Computed values

L12 yttrium trialuminide (Pm-3m) by r2SCAN+rVV10 => volume 19.0 Å³ per atom
ThCr2Si2-type BaPd2As2, ε_biax = +3.6% in the (001) plane by PET-MAD-S 1.6 (machine-learned potential) => volume 21.9 Å³ per atom